film of cubic Fe (110) on tetragonal Ca$_2$ZnN$_2$ (001) | r2SCAN+rVV10 | shortest interatomic distance across the interface: 3.13 Å | interfacial dipole shift: 2.89 eV
tetragonal ZnGeAs$_2$ (101)/tetragonal CuAlSe$_2$ (101) heterojunction, fit 2 | r2SCAN+rVV10 (remark: this method missed its lab check) | VBO (ZnGeAs$_2$ − CuAlSe$_2$): 0.12 eV | CBO (ZnGeAs$_2$ − CuAlSe$_2$): -0.81 eV
film of orthorhombic Fe$_3$Al$_2$Si$_4$ (010) on trigonal SiTe$_2$ (01-11) | r2SCAN+rVV10 | separation work: 1.98 J/m² | shortest interatomic distance across the interface: 2.27 Å | contact potential difference: -0.92 eV
cubic GaAs (110) covered by tetragonal Nb$_3$Si$_2$ (110) | r2SCAN+rVV10 with HSE06 band edges (remark: this method failed a lab check: a barrier's change between two metals on one substrate) | electron Schottky barrier: 0.72 eV | hole Schottky barrier: 0.59 eV
film of tetragonal W$_5$Si$_3$ (110) on hexagonal Cr$_2$AlC (0001) | r2SCAN+rVV10 | separation work: 5.55 J/m² | shortest interatomic distance across the interface: 2.49 Å | contact potential difference: -0.09 eV
film of cubic ZrO$_2$ (110) on tetragonal SrO$_2$ (001) | r2SCAN+rVV10 | separation work: 1.30 J/m² | shortest interatomic distance across the interface: 2.21 Å | interfacial dipole shift: 0.30 eV
orthorhombic perovskite-type LaScO$_3$ (001)–CuZn (110) interface | r2SCAN+rVV10 with HSE06 band edges | electron Schottky barrier: 2.43 eV
a-HfSiO$_4$ covered by Ca | DFT-r2SCAN (remark: a learned potential made the glass; this method failed a lab check: effective work function on HfO₂) | effective work function of the metal on the dielectric: 3.633 eV